DFT results

We ran HSE06 on a Si dangling bond (backed by three C) with added F near the interface of SiO2 on 4H-SiC(1-100) (0.4 Å into the 4H-SiC from interface 2) (remark: one site in one model; the site was built around H, so may be tight; a lower structure may be missing; not checked against measurements) and found that its binding energy (positive if bound) relative to interstitial F 5.1 Å into the 4H-SiC (Fermi level at the VBM of 4H-SiC) is 3.72 eV, its binding energy (positive if bound) relative to interstitial F 5.1 Å into the 4H-SiC (Fermi level at mid-gap of 4H-SiC) is 5.66 eV and its binding energy (positive if bound) relative to interstitial F 5.1 Å into the 4H-SiC (Fermi level at the CBM of 4H-SiC) is 4.67 eV.